Calculated properties

Calculations on Cu at the Σ5 (310)[001] symmetric tilt grain boundary in fcc Al (substituting on the most open Al site, one solute atom per 1.01 nm²) with r²SCAN (remark: this method missed its lab check; the solute relaxes over 1 Å off that site) yield a solute segregation energy, referenced to a substitutional site in bulk Al (negative values favour segregation) of 0.28 eV.